DFT results

formula	system	functional	remark	Si–Cl bond length [Å]	shortest Si(adsorbate)–N(surface) bond length [Å]	longest adsorbate–surface Si–N bond [Å]	z − z(top heavy atom of the adsorbate-free surface) [Å]
bare cubic TaN(100), distorted	Si atom (in ClSi; bonded to Cl, and to 2 N of the surface) of reacted SiCl2 (split into ClSi (on N and Ta) and Cl (on Ta)), coverage 0.65 per nm²	r2SCAN+rVV10	the thin slab distorts; the surface is metastable, as it has a lower form; includes a rearrangement of the slab; other products may be lower	2.26	1.72	1.81	1.2